compound	space group	theory	result
SrYGa3	Cmcm, no. 63	r²SCAN	main component V_zz of the EFG tensor at Sr -0.60 ×10²¹ V/m²; asymmetry parameter of the electric field gradient at Sr 0.43; Sr NQCC (absolute value) 4.39 MHz; highest nuclear quadrupole resonance frequency of strontium 0.720 MHz; main component V_zz of the EFG tensor at Y 1.27 ×10²¹ V/m²; asymmetry parameter of the electric field gradient at Y 0.39
RhPtBi4	P2_1/c, no. 14	r²SCAN+rVV10	main component V_zz of the EFG tensor at Rh -2.31 ×10²¹ V/m²; asymmetry parameter of the electric field gradient at Rh 0.12
C15H14Cl2CuN6O2	P-1, no. 2	r²SCAN+rVV10	main component V_zz of the EFG tensor at Cu -16.4 ×10²¹ V/m²; asymmetry parameter of the electric field gradient at Cu 0.40; Cu NQCC (absolute value) 87.2 MHz; highest nuclear quadrupole resonance frequency of copper 44.7 MHz
Ca2Au3As	Fmmm	r²SCAN	main component V_zz of the EFG tensor at As -12.5 ×10²¹ V/m²; asymmetry parameter of the electric field gradient at As 0.00; As NQCC (absolute value) 93.8 MHz; highest nuclear quadrupole resonance frequency of arsenic 46.9 MHz
C16H13ClO3	P-1, no. 2	r²SCAN+rVV10	main component V_zz of the EFG tensor at Cl 34.7 ×10²¹ V/m²; asymmetry parameter of the electric field gradient at Cl 0.13; Cl NQCC (absolute value) 68.5 MHz; highest nuclear quadrupole resonance frequency of chlorine 34.4 MHz
Ag3NbI2F6	C2/m, no. 12	r²SCAN	main component V_zz of the EFG tensor at Nb 2.46 ×10²¹ V/m²; asymmetry parameter of the electric field gradient at Nb 0.04; Nb NQCC (absolute value) 19.0 MHz; highest nuclear quadrupole resonance frequency of niobium 3.17 MHz; main component V_zz of the EFG tensor at I 20.9 ×10²¹ V/m²; asymmetry parameter of the electric field gradient at I 0.71
NaCe4N5	C2/m, no. 12	r²SCAN	main component V_zz of the EFG tensor at Na -1.09 ×10²¹ V/m²; asymmetry parameter of the electric field gradient at Na 0.76; Na NQCC (absolute value) 2.73 MHz; highest nuclear quadrupole resonance frequency of sodium 1.49 MHz
TiV2Cr	P4/mmm	r²SCAN	main component V_zz of the EFG tensor at Ti -0.12 ×10²¹ V/m²; asymmetry parameter of the electric field gradient at Ti 0.00; Ti NQCC (absolute value) 0.714 MHz; highest nuclear quadrupole resonance frequency of titanium 0.153 MHz; main component V_zz of the EFG tensor at V 0.61 ×10²¹ V/m²; asymmetry parameter of the electric field gradient at V 0.00
Ta2MnB2	Immm, no. 71	r²SCAN	main component V_zz of the EFG tensor at Ta 1.54 ×10²¹ V/m²; asymmetry parameter of the electric field gradient at Ta 0.24; Ta NQCC (absolute value) 118 MHz; highest nuclear quadrupole resonance frequency of tantalum 25.2 MHz; main component V_zz of the EFG tensor at Mn -3.09 ×10²¹ V/m²; asymmetry parameter of the electric field gradient at Mn 0.38
LaRh3Ge2	P6/mmm	r²SCAN	main component V_zz of the EFG tensor at La 12.0 ×10²¹ V/m²; asymmetry parameter of the electric field gradient at La 0.00; La NQCC (absolute value) 59.9 MHz; highest nuclear quadrupole resonance frequency of lanthanum 12.8 MHz; main component V_zz of the EFG tensor at Rh 2.35 ×10²¹ V/m²; asymmetry parameter of the electric field gradient at Rh 0.79
RhPdB	Fdd2, no. 43	r²SCAN	main component V_zz of the EFG tensor at Rh -2.68 ×10²¹ V/m²; asymmetry parameter of the electric field gradient at Rh 1; main component V_zz of the EFG tensor at Pd -1.01 ×10²¹ V/m²; asymmetry parameter of the electric field gradient at Pd 0.49; Pd NQCC (absolute value) 16.1 MHz; highest nuclear quadrupole resonance frequency of palladium 4.63 MHz
Sr2MgAu2	P4/mbm	r²SCAN	main component V_zz of the EFG tensor at Sr -3.45 ×10²¹ V/m²; asymmetry parameter of the electric field gradient at Sr 0.52; Sr NQCC (absolute value) 25.5 MHz; highest nuclear quadrupole resonance frequency of strontium 4.15 MHz; main component V_zz of the EFG tensor at Mg 0.78 ×10²¹ V/m²; asymmetry parameter of the electric field gradient at Mg 0.00
ScAuIn	P-62c, no. 190	r²SCAN	main component V_zz of the EFG tensor at Sc -1.65 ×10²¹ V/m²; asymmetry parameter of the electric field gradient at Sc 0.98; Sc NQCC (absolute value) 8.80 MHz; highest nuclear quadrupole resonance frequency of scandium 1.69 MHz; main component V_zz of the EFG tensor at In 8.35 ×10²¹ V/m²; asymmetry parameter of the electric field gradient at In 0.82
KScSiS4	P21	r²SCAN	main component V_zz of the EFG tensor at K 0.94 ×10²¹ V/m²; asymmetry parameter of the electric field gradient at K 0.71; K NQCC (absolute value) 1.37 MHz; highest nuclear quadrupole resonance frequency of potassium 0.741 MHz; main component V_zz of the EFG tensor at Sc 2.34 ×10²¹ V/m²; asymmetry parameter of the electric field gradient at Sc 0.72
Hf4PN3	P6_3/mmc, no. 194	r²SCAN	main component V_zz of the EFG tensor at P 1.23 ×10²¹ V/m²; asymmetry parameter of the electric field gradient at P 0.00
La4Rh12B3As	Im-3m, no. 229	r²SCAN	main component V_zz of the EFG tensor at La -0.55 ×10²¹ V/m²; asymmetry parameter of the electric field gradient at La 0.00; La NQCC (absolute value) 2.75 MHz; highest nuclear quadrupole resonance frequency of lanthanum 0.588 MHz; main component V_zz of the EFG tensor at B -0.50 ×10²¹ V/m²; asymmetry parameter of the electric field gradient at B 0.00
Mn2O(PO4)	Pnma, no. 62	r²SCAN+U	main component V_zz of the EFG tensor at P -2.51 ×10²¹ V/m²; asymmetry parameter of the electric field gradient at P 0.79
Zr3CuZn8	R3m, no. 160	r²SCAN	main component V_zz of the EFG tensor at Cu -0.11 ×10²¹ V/m²; asymmetry parameter of the electric field gradient at Cu 0.00; Cu NQCC (absolute value) 0.611 MHz; highest nuclear quadrupole resonance frequency of copper 0.305 MHz
Rb2KCeCl6	P2_1/c, no. 14	r²SCAN+U	main component V_zz of the EFG tensor at Rb -1.78 ×10²¹ V/m²; asymmetry parameter of the electric field gradient at Rb 0.91; Rb NQCC (absolute value) 5.76 MHz; highest nuclear quadrupole resonance frequency of rubidium 3.25 MHz; main component V_zz of the EFG tensor at K -0.37 ×10²¹ V/m²; asymmetry parameter of the electric field gradient at K 0.92
Pb3Bi2Se6	R-3m, no. 166	r²SCAN+rVV10	main component V_zz of the EFG tensor at Bi 0.39 ×10²¹ V/m²; asymmetry parameter of the electric field gradient at Bi 0.00; Bi NQCC (absolute value) 4.02 MHz; highest nuclear quadrupole resonance frequency of bismuth 0.669 MHz
K3Ag2F7	Ccce, no. 68	r²SCAN	main component V_zz of the EFG tensor at Ag 0.89 ×10²¹ V/m²; asymmetry parameter of the electric field gradient at Ag 0.28
HfIn2	Cmcm, no. 63	r²SCAN	main component V_zz of the EFG tensor at Hf -11.3 ×10²¹ V/m²; asymmetry parameter of the electric field gradient at Hf 0.99; Hf NQCC (absolute value) 919 MHz; highest nuclear quadrupole resonance frequency of hafnium 176 MHz
Zr5Co3	P6_3/mcm, no. 193	r²SCAN	main component V_zz of the EFG tensor at Co 2.45 ×10²¹ V/m²; asymmetry parameter of the electric field gradient at Co 0.40; Co NQCC (absolute value) 24.9 MHz; highest nuclear quadrupole resonance frequency of cobalt 5.24 MHz
La3Mn2Si2N3	I4/mmm, no. 139	r²SCAN	main component V_zz of the EFG tensor at Mn 2.60 ×10²¹ V/m²; asymmetry parameter of the electric field gradient at Mn 0.38; Mn NQCC (absolute value) 20.7 MHz; highest nuclear quadrupole resonance frequency of manganese 6.05 MHz; main component V_zz of the EFG tensor at Si -1.73 ×10²¹ V/m²; asymmetry parameter of the electric field gradient at Si 0.51
Tl5BrCl4	R-3m	r²SCAN+rVV10	main component V_zz of the EFG tensor at Br 1.60 ×10²¹ V/m²; asymmetry parameter of the electric field gradient at Br 0.00; Br NQCC (absolute value) 11.9 MHz; highest nuclear quadrupole resonance frequency of bromine 5.96 MHz
Hf4Zr3In	Immm, no. 71	r²SCAN	main component V_zz of the EFG tensor at In 4.83 ×10²¹ V/m²; asymmetry parameter of the electric field gradient at In 0.30; In NQCC (absolute value) 90.1 MHz; highest nuclear quadrupole resonance frequency of indium 14.9 MHz
PuBr2Cl4	C2/m	r²SCAN+rVV10	main component V_zz of the EFG tensor at Br 104 ×10²¹ V/m²; asymmetry parameter of the electric field gradient at Br 0.06; Br NQCC (absolute value) 774 MHz; highest nuclear quadrupole resonance frequency of bromine 387 MHz
MoCoB	Pnma, no. 62	r²SCAN	main component V_zz of the EFG tensor at Mo -4.77 ×10²¹ V/m²; asymmetry parameter of the electric field gradient at Mo 0.32; Mo NQCC (absolute value) 2.54 MHz; highest nuclear quadrupole resonance frequency of molybdenum 0.747 MHz; main component V_zz of the EFG tensor at Co 2.41 ×10²¹ V/m²; asymmetry parameter of the electric field gradient at Co 0.45
Na4FeO4	P-1, no. 2	r²SCAN+U	main component V_zz of the EFG tensor at Fe 2.98 ×10²¹ V/m²; asymmetry parameter of the electric field gradient at Fe 0.65
RbZn(HSeO3)2Br	P2/c, no. 13	r²SCAN	main component V_zz of the EFG tensor at Se -38.8 ×10²¹ V/m²; asymmetry parameter of the electric field gradient at Se 0.33; main component V_zz of the EFG tensor at Br 19.0 ×10²¹ V/m²; asymmetry parameter of the electric field gradient at Br 0.19; Br NQCC (absolute value) 142 MHz; highest nuclear quadrupole resonance frequency of bromine 71.4 MHz
Fe4Ni15Cu	P4/mmm, no. 123	r²SCAN	main component V_zz of the EFG tensor at Cu 0.22 ×10²¹ V/m²; asymmetry parameter of the electric field gradient at Cu 0.00; Cu NQCC (absolute value) 1.17 MHz; highest nuclear quadrupole resonance frequency of copper 0.583 MHz
BaPd(PO4)2	R-3, no. 148	r²SCAN	main component V_zz of the EFG tensor at Ba 12.7 ×10²¹ V/m²; asymmetry parameter of the electric field gradient at Ba 0.00; Ba NQCC (absolute value) 72.4 MHz; highest nuclear quadrupole resonance frequency of barium 36.2 MHz; main component V_zz of the EFG tensor at P -1.80 ×10²¹ V/m²; asymmetry parameter of the electric field gradient at P 0.00